First-principles data

strained cells' levels (r²SCAN, without spin-orbit coupling) gives BiCaO3 [R3] an electron deformation potential of 3.6 eV. strained cells' levels (r²SCAN, without spin-orbit coupling) predicts that RbCuO2 [Cmcm] has an electron deformation potential of 1.4 eV.